Computed values

Task: estimate the r2SCAN meta-GGA result for In21 Pd10 Pr4 [C2/m].
Answer: nearest neighbours (Pd–In) 2.66 Å and nearest neighbours (Pr–In) 3.20 Å

Q: What does r2SCAN meta-GGA give for HfFeB2 [Pnma]?
A: The magnetisation is 0.50 T and the spin polarisation at Fermi level is -28 %.

Q: What does r2SCAN meta-GGA give for Ca1 Ga3 Ni2 [P6/mmm]?
A: The mean Bader charge (Ca) is 1.37 e, the mean Bader charge (Ni) is -0.47 e and the mean Bader charge (Ga) is -0.14 e.

Task: estimate the r2SCAN meta-GGA result for Ca2 Ga1 Nb1 O6 [C2/m].
Answer: distance to the next valence band 0.15 eV

Q: What does r2SCAN+U give for F6 La1 V1 [Fm-3m]?
A: The energy above hull is 93 meV/atom and the density is 3.23 g/cm³.

Q: What does r2SCAN meta-GGA give for the 119Sn Mössbauer resonance in Ag3 Sn1 Y4 [I4/mmm]?
A: The isomer shift against CaSnO3 or SnO2 (Sn) is 1.84 mm/s, the quadrupole splitting (Sn) is 0.18 mm/s, the field gradient Vzz (Sn) is -2.18 ×10²¹ V/m² and the field gradient's asymmetry (Sn) is 0.00.

Task: estimate the r2SCAN meta-GGA result for Ca1 In2 Mg3 [C2/m].
Answer: absorption of a small sphere in water (400 to 700 nm) 11 μm²/μm³ and absorption of a small sphere in water (700 to 1350 nm) 3.4 μm²/μm³

Task: estimate the r2SCAN meta-GGA result for Rh5CuGa4 [P4/mmm].
Answer: electrons per atom (filled shells, Ga 4p) 2.0 and band centre from the Fermi level (filled shells, Ga 4p) -4.60 eV